First-principles data

Task: estimate the r2SCAN on HSE06 geometries result for substitutional Fe on the Ga site adjacent to substitutional Li on the Ga site in wurtzite gallium mononitride (P63mc) (charge +1, spin 3, about Cs symmetry, nucleus: Fe with 4 N at 1.84 to 1.95 Å, part of the defect and with the most spin) (remark: transition-metal guests' couplings missed their lab check; may be spin-contaminated; the orbital term is left out, and may be large).
Answer: isotropic ⁵⁷Fe hyperfine coupling constant A_iso -6.99 MHz and anisotropic ⁵⁷Fe hyperfine coupling constant b (A∥ = a + 2b) -1.33 MHz

Task: estimate the DD-PBE0 on HSE06 geometries result for substitutional Fe on the Ga site adjacent to substitutional Mg on the Ga site in β-gallia (C2/m) (charge -1, spin 5/2, on the Ga site with 6 O at a mean 2.00 Å and the Ga site with 6 O at a mean 2.00 Å, about C1 symmetry, nucleus: Fe with 6 O at 1.89 to 2.17 Å, part of the defect and with the most spin) (remark: transition-metal guests' couplings missed their lab check; the orbital term is left out, and may be large).
Answer: isotropic ⁵⁷Fe hyperfine coupling constant A_iso -21.2 MHz and anisotropic ⁵⁷Fe hyperfine coupling constant b (A∥ = a + 2b) 0.09 MHz

Task: estimate the PBEsol on HSE06 geometries result for substitutional Fe on the Al site in w-aluminium nitride (charge 0, spin 5/2, about C3v symmetry, nucleus: Fe with 4 N at 1.95 to 1.97 Å, part of the defect and with the most spin) (remark: transition-metal guests' couplings missed their lab check; the orbital term is left out, and may be large).
Answer: isotropic ⁵⁷Fe hyperfine coupling constant A_iso -11.4 MHz and anisotropic ⁵⁷Fe hyperfine coupling constant b (A∥ = a + 2b) 0.07 MHz